First-principles data

Task: estimate the r2SCAN meta-GGA result for trigonal Sc₂Pd₃Cu (P3̄m1).
Answer: interband ε2 (3 eV) 9.7 and interband ε2 (5 eV) 9.9

Task: estimate the r²SCAN+rVV10 result for triclinic C₁₂H₁₄Cu₃N₁₆O₆ (P1̄).
Answer: mean Bader charge (Cu) 1.16 e, mean Bader charge (C) 0.67 e, mean Bader charge (O) -1.24 e, mean Bader charge (N) -0.48 e and mean Bader charge (H) 0.25 e

Task: estimate the r2SCAN meta-GGA result for Sr6Mg2P (P21/c).
Answer: nearest neighbours (Sr–P) 2.96 Å and nearest neighbours (Sr–Mg) 3.61 Å

Task: estimate the r2SCAN meta-GGA result for Sr3Ag9Zn2 (Immm).
Answer: states at the Fermi level per eV per atom of its element (Sr 4d) 0.50, states at the Fermi level per eV per atom of its element (Ag 4d) 0.030 and states at the Fermi level per eV per atom of its element (Zn 3d) 0.005

Task: estimate the r2SCAN meta-GGA result for TaNbSn (I4mm).
Answer: reflectance (450 nm) 49 %, reflectance (550 nm) 52 %, reflectance (633 nm) 53 % and reflectance (650 nm) 53 %

Q: What does r2SCAN meta-GGA give for tetragonal YAg₂Sn₂ (I4/mmm)?
A: The calculated band gap with spin-orbit coupling is 0.00 eV.

Task: estimate the r2SCAN meta-GGA result for Ca4AgAu3 (I4/mmm).
Answer: states at the Fermi level per eV per atom of its element (Ca 3d) 0.72, states at the Fermi level per eV per atom of its element (Ag 4d) 0.032 and states at the Fermi level per eV per atom of its element (Au 5d) 0.048

Task: estimate the r2SCAN meta-GGA result for tetragonal V₃Cr₄Mn (P4/mmm).
Answer: net moment 0.16 μB per atom